{"formula": "rock-salt PbTe", "sg": "Fm-3m", "case": "(210) surface, ending in half a plane of PbTe over PbTe", "xc": "r²SCAN+rVV10", "E_surf [J m-2]": 0.5}
{"formula": "monoclinic hafnia", "sg": "#14", "case": "Al on the Hf site paired with Ta on the Hf site (Al_{Hf}–Ta_{Hf})", "xc": "HSE06", "remark": "the host may rearrange around Al_Hf–Ta_Hf(+2); shallow levels aren't counted", "most positive stable charge state [e]": 2}
{"formula": "MnNdGeH(1 0 2) surface", "sg": "#129", "case": "outermost layer MnH, subsurface Ge", "xc": "r2SCAN", "remark": "4f moments left out", "atom-projected moment m of the Mn atoms closest to the surface [μB]": 3.98}
{"formula": "cubic boron phosphide(1 0 0) surface", "case": "outermost layer half a layer of P, subsurface B", "xc": "r2SCAN", "out-of-plane displacement of outer phosphorus atoms (positive away from the slab centre) [Å]": 0.25}
{"formula": "ZnFe2Se4O12(0 1 0) surface", "sg": "#7", "case": "outermost layer 2 O, subsurface Se, from the bulk band edges", "xc": "HSE06", "valence band maximum below the vacuum level [eV]": 8.2}
{"formula": "Tl2InAlS4", "sg": "Pmn21", "xc": "r²SCAN+rVV10", "hull distance [meV/atom]": 68, "cohesive energy E_c [eV per atom]": 3.74, "calculated density [g/cm³]": 5.07, "formation energy E_f calculated with spin–orbit coupling (SOC) [eV per atom]": -0.777}
{"formula": "stannite-type copper zinc silicon sulfide", "case": "Mg on the Cu site (Mg_{Cu})", "xc": "r²SCAN with HSE06 band edges", "remark": "further charges may be stable", "transition level ε(1+/1-) measured from the VBM [eV]": 2.50, "transition level ε(1+/1-) measured down from the CBM [eV]": 0.05}
{"formula": "PbAu2Ca2(1 1 0) surface", "sg": "#127", "case": "outermost layer half a layer of Ca, subsurface 2 Pb and, on the other side, outermost layer half a layer of Ca, subsurface Au", "xc": "r2SCAN", "average surface energy of the two slab faces [J m-2]": 0.78, "average isotropic surface stress (positive = tensile) [N/m]": 1.0}
{"formula": "MgCa3N2", "sg": "#12", "xc": "r²SCAN+rVV10", "E_exf [meV Å⁻²]": 67.8, "E_exfol/atom [meV/atom]": 235, "E_exf (lower-energy stacking) [meV Å⁻²]": 68.9, "N(E_F) of the monolayer [per eV per atom]": 0.45, "work function of the layer [eV]": 3.51}
{"formula": "Cu3Sn", "sg": "Pm-3m", "case": "(110) surface, ending in half a plane of Cu over CuSn", "xc": "r2SCAN", "out-of-plane displacement of outer copper atoms (positive away from the slab centre) [Å]": -0.51}
{"formula": "ordered Sn0.75Ge0.25(1 0 0) surface", "sg": "#115", "case": "outermost layer 2 Sn, subsurface SnGe", "xc": "r2SCAN", "electron work function [eV]": 4.4}
{"formula": "Nb10C7", "sg": "#12", "case": "neutral C vacancy (V_{C}), 4g (0, 0.4, 0), carbon-rich growth", "xc": "r2SCAN", "formation energy E_f [eV]": 1.5}